Calculated properties

HSE06+D3(BJ) gives In3ScAl2N6 (P31m) a calculated largest eigenvalue gap in the neighborhood of the Fermi level of 2.416 eV and a calculated electronic gap between occupied and empty levels of 2.416 eV.